{"formula": "Pd2Au3", "sg": "P-3m1", "xc": "DFT (r2SCAN)", "crystal density [g cm⁻³]": 16.20, "decomposition energy ΔEd (compound minus competing phases) [meV per atom]": 47, "cohesive energy [eV per atom]": 3.75, "total density of states (TDOS) at EF [per eV per atom]": 0.48}
{"formula": "Sr2InAlO5", "sg": "Pnma", "xc": "DFT (r2SCAN)", "crystal density [g cm⁻³]": 5.05, "cohesive energy [eV per atom]": 5.41}
{"formula": "Cs2SbBr6", "sg": "Fm-3m", "xc": "HSEsol", "crystal density [g cm⁻³]": 4.58, "decomposition energy ΔEd (compound minus competing phases) [meV per atom]": -7}
{"formula": "CoNi6", "sg": "P-6m2", "xc": "DFT (r2SCAN)", "crystal density [g cm⁻³]": 8.87, "decomposition energy ΔEd (compound minus competing phases) [meV per atom]": 230, "cohesive energy [eV per atom]": 4.44, "total density of states (TDOS) at EF [per eV per atom]": 1.65}
{"formula": "MnFe2F8", "sg": "Fmmm", "xc": "r2SCAN+U", "crystal density [g cm⁻³]": 3.55, "decomposition energy ΔEd (compound minus competing phases) [meV per atom]": 27}
{"formula": "zinc silicate phase III", "case": "NM calculation", "xc": "DFT (r2SCAN)", "crystal density [g cm⁻³]": 4.27, "cohesive energy [eV per atom]": 4.96, "experiment": "Zn2SiO4 (willemite, R-3): density = 3.9 g/cm³"}
{"formula": "Ir2SiO7", "sg": "P222_1", "xc": "r2SCAN+rVV10", "crystal density [g cm⁻³]": 7.78, "decomposition energy ΔEd (compound minus competing phases) [meV per atom]": 86, "cohesive energy [eV per atom]": 5.42, "total density of states (TDOS) at EF [per eV per atom]": 0.38}
{"formula": "ScSb3Te6", "sg": "Pm", "xc": "r2SCAN+rVV10", "crystal density [g cm⁻³]": 6.03, "decomposition energy ΔEd (compound minus competing phases) [meV per atom]": 3, "cohesive energy [eV per atom]": 3.22}
{"formula": "Cu2O(SeO3) (copper oxyselenite)", "sg": "P-1", "xc": "r2SCAN+rVV10", "crystal density [g cm⁻³]": 4.99, "cohesive energy [eV per atom]": 3.99}
{"formula": "Ga2V4S7", "sg": "R3m", "xc": "DFT (r2SCAN)", "crystal density [g cm⁻³]": 3.94, "decomposition energy ΔEd (compound minus competing phases) [meV per atom]": 13, "cohesive energy [eV per atom]": 4.60}
{"formula": "ZnAuF3", "sg": "P-1", "xc": "DFT (r2SCAN)", "crystal density [g cm⁻³]": 8.06, "total density of states (TDOS) at EF [per eV per atom]": 0.10}
{"formula": "Y4O5", "sg": "Pbca", "xc": "DFT (r2SCAN)", "crystal density [g cm⁻³]": 4.77, "decomposition energy ΔEd (compound minus competing phases) [meV per atom]": 56, "cohesive energy [eV per atom]": 6.94}
{"formula": "CaZr5C3", "sg": "P2_1/m", "xc": "DFT (r2SCAN)", "crystal density [g cm⁻³]": 5.19, "decomposition energy ΔEd (compound minus competing phases) [meV per atom]": 58, "cohesive energy [eV per atom]": 6.61, "total density of states (TDOS) at EF [per eV per atom]": 0.46}
{"formula": "NbNi", "sg": "R-3m", "case": "NM calculation", "xc": "DFT (r2SCAN)", "crystal density [g cm⁻³]": 9.00, "cohesive energy [eV per atom]": 5.75, "total density of states (TDOS) at EF [per eV per atom]": 1.087}
{"formula": "Y3MnO6", "sg": "P-1", "xc": "r2SCAN+U", "crystal density [g cm⁻³]": 5.07, "decomposition energy ΔEd (compound minus competing phases) [meV per atom]": 44}
{"formula": "MgCr2ZrTe5", "sg": "P6_3mc", "xc": "r2SCAN+rVV10", "crystal density [g cm⁻³]": 6.10, "decomposition energy ΔEd (compound minus competing phases) [meV per atom]": 85, "cohesive energy [eV per atom]": 3.76, "total density of states (TDOS) at EF [per eV per atom]": 0.48}
{"formula": "Y3MgSn2", "sg": "P-3m1", "xc": "DFT (r2SCAN)", "crystal density [g cm⁻³]": 5.51, "decomposition energy ΔEd (compound minus competing phases) [meV per atom]": 166, "cohesive energy [eV per atom]": 4.01, "total density of states (TDOS) at EF [per eV per atom]": 0.51}
{"formula": "Hf2GeN4", "sg": "Pmma", "xc": "DFT (r2SCAN)", "crystal density [g cm⁻³]": 9.47, "cohesive energy [eV per atom]": 6.41, "total density of states (TDOS) at EF [per eV per atom]": 0.076}
{"formula": "FeS (iron(II) sulfide)", "sg": "C2/c", "xc": "DFT (r2SCAN)", "crystal density [g cm⁻³]": 4.91, "decomposition energy ΔEd (compound minus competing phases) [meV per atom]": 80, "cohesive energy [eV per atom]": 4.28, "experiment": "FeS (phase not stated): density = 4.84 g/cm³ (293 K), cohesive energy = 792 kJ/mol (heats of formation)"}
{"formula": "Cr3Mo3N5", "sg": "Cm", "xc": "DFT (r2SCAN)", "crystal density [g cm⁻³]": 7.80, "cohesive energy [eV per atom]": 5.30, "total density of states (TDOS) at EF [per eV per atom]": 0.285}
{"formula": "Ta4Ge", "sg": "R-3m", "xc": "DFT (r2SCAN)", "crystal density [g cm⁻³]": 15.13, "decomposition energy ΔEd (compound minus competing phases) [meV per atom]": 268, "cohesive energy [eV per atom]": 7.14, "total density of states (TDOS) at EF [per eV per atom]": 0.72}
{"formula": "TlCuF6", "sg": "Fm-3m", "xc": "DFT (r2SCAN)", "crystal density [g cm⁻³]": 4.88, "decomposition energy ΔEd (compound minus competing phases) [meV per atom]": 74, "cohesive energy [eV per atom]": 3.17}
{"formula": "TlRhO3", "sg": "Cmcm", "xc": "DFT (r2SCAN)", "crystal density [g cm⁻³]": 10.15, "decomposition energy ΔEd (compound minus competing phases) [meV per atom]": 69, "cohesive energy [eV per atom]": 4.02, "total density of states (TDOS) at EF [per eV per atom]": 0.08}
{"formula": "BaGe2O4", "sg": "P21/c", "xc": "DFT (r2SCAN)", "crystal density [g cm⁻³]": 4.65, "decomposition energy ΔEd (compound minus competing phases) [meV per atom]": 44, "cohesive energy [eV per atom]": 5.17}